Compound & Symmetry & System & Method & Remark & Result & experiment \\
\hline
GeNiSi & - & thin (110)-oriented layer, thickness ≈ 8 Å, V substituted for the outermost Si & AM05 & - & electronic density of states near the Fermi level (within about 0.2 eV) 0.603 states/eV per atom; spin polarization around the Fermi energy 32.86 %; maximum atom-resolved spin moment 1.655 μ_B & - \\
ordered Ge0.3Si0.7 & Cm, no. 8 & aluminum substitutional on silicon (Al_Si) (site 6 of 7), 1 in every 21 substituted & PET-OMAD-S (machine-learned potential) & - & substitution energy E_sub 0.58 eV & - \\
SnSiO4 & C2221 & - & PBEsol & - & ρ 3.592 g cm⁻³; average nearest-neighbor distance 1.688 Å; unit-cell parameter a 7.209 Å; lattice constant b 7.233 Å; c-axis length 7.475 Å; average distance d_avg from Sn to the 4 nearest atoms 1.945 Å & - \\
Co2NiAl & I4/mmm, no. 139 & - & PBE & - & unit-cell parameter a 3.541 Å; c-axis length 7.293 Å & - \\
P2Se3 & P21/c & sheet, 2 layers & PET-OMAD-S+D3(BJ) (machine-learned potential) & - & cleavage energy E_cl 0.62 J/m² & - \\
wurtzite ZnSe & P63mc & (11-20) surface, 6.0 Å film & PBE0@PBE & - & calculated lowest direct band-gap energy E_dir 4.062 eV & bulk ZnSe (wurtzite, P63mc): band gap 2.8 eV (0 K, direct) \\
TiRu2Al & P4/mmm, no. 123 & (110) surface plane, slab thickness = 8.5 Å & PBE & doubtful: it includes the strain energy of another functional's geometry & surface energy σ 2.38 J/m² & - \\
Si2C & Imm2, no. 44 & (100) surface plane, slab thickness = 6.5 Å & PBE & - & average nearest-neighbor distance 1.922 Å; geometric slab thickness excluding atomic radii 5.902 Å; shortest interatomic distance 1.810 Å & - \\
BaLa2HfO6 & - & thin (001)-oriented layer, ca. 9 Å thick, in the ordered crystal's own setting & PBE & - & E_vac − E_CBM 1.09 eV & - \\
Mo3RuSi4 & P-6m2 & - & AM05 & doubtful: it includes the strain energy of another functional's geometry & ΔE_f -0.46 eV per atom & - \\
orthorhombic BaCl2 & Pnma, no. 62 & (010) surface plane, slab thickness = 4.7 Å & PET-MAD-S 1.6 (machine-learned potential) & - & surface energy σ 0.21 J/m² & - \\
PbHgSTe & R3m & neutral S vacancy, 32-atom cell, from the pure elements & PBE+D3 & doubtful: it includes the strain energy of another functional's geometry & formation energy 1.05 eV & - \\